Calculated properties

PBEsol on HSE06 geometries gives a Rh substitutional on Zr (RhZr) in monoclinic zirconium oxide [P2_1/c] (charge 0, spin 1/2, about C1 symmetry, nucleus: O with 1 Rh at 2.08 Å and 3 Zr at 2.18 to 2.30 Å, 2.08 Å from the atom with the most spin) an isotropic ¹⁷O hyperfine coupling a of -4.46 MHz, an axial ¹⁷O hyperfine coupling b (A∥ = a + 2b) of -6.59 MHz, a quadrupole coupling eQVzz/h of ¹⁷O of -3.48 MHz and a net spin on the atom (in its Voronoi cell) of 0.039 electrons. HSE06 gives a vacancy–La defect pair (VO–LaAl) in sapphire (aluminium oxide) (charge -1, spin 1/2, about C1 symmetry, nucleus: O with 4 Al at 1.85 to 2.08 Å, 2.95 Å from the atom with the most spin) an isotropic ¹⁷O hyperfine coupling a of -31.0 MHz, an axial ¹⁷O hyperfine coupling b (A∥ = a + 2b) of -3.80 MHz, a quadrupole coupling eQVzz/h of ¹⁷O of 2.02 MHz, a field-gradient asymmetry η of 0.64, a net spin on the atom (in its Voronoi cell) of 0.035 electrons and a net s spin on the atom (in its PAW sphere) of 0.003 electrons. r2SCAN on HSE06 geometries predicts that a Ta–Sc defect pair (TaHf–ScHf) in m-hafnium dioxide (charge +1, spin 1/2, about C1 symmetry, nucleus: O with 3 Hf at 2.04 to 2.15 Å, 2.76 Å from the atom with the most spin) (remark: in a test radical the isotropic part was over 25% off the all-electron value) has an isotropic ¹⁷O hyperfine coupling a of -11.8 MHz and an axial ¹⁷O hyperfine coupling b (A∥ = a + 2b) of -11.9 MHz. PBEsol on HSE06 geometries gives a K–Mg defect pair (K_i–Mg_Si) in quartz (silicon dioxide) [P3_221] (charge 0, spin 1/2, about C1 symmetry, nucleus: O with 2 Si at 1.62 Å, 2.54 Å from the atom with the most spin) (remark: HSE06, which gave the structure, may spread the hole too far) an isotropic ¹⁷O hyperfine coupling a of -5.39 MHz, an axial ¹⁷O hyperfine coupling b (A∥ = a + 2b) of -10.3 MHz, a quadrupole coupling eQVzz/h of ¹⁷O of -4.61 MHz and a net spin on the atom (in its Voronoi cell) of 0.060 electrons.